Computed values

LaNdMn₄GeSi₃ (space group Amm2) was studied in r²SCAN, where its bulk modulus K equals 87 GPa.

LiCo₃C (space group Pm-3m) was studied in r²SCAN, where its bulk modulus K equals 158 GPa.

Ta5W2Fe6 (space group R-3m) was studied in r²SCAN, where its bulk modulus K equals 213 GPa.

Within r²SCAN, Zr₂Mn₃Ga (space group P6₃/mmc) is found to have a bulk modulus K of 88 GPa.

Within r²SCAN, perovskite-type HoRh₃B is found to have a bulk modulus K of 199 GPa.

Within r²SCAN, Fe5GaAl4 (space group P4/mmm) is found to have a bulk modulus K of 141 GPa.

Zn₃RuSe₈ (space group R-3) was studied in r²SCAN, where its bulk modulus K equals 81 GPa.

Co5Ge (space group C2/m) was studied in r²SCAN, where its bulk modulus K equals 189 GPa.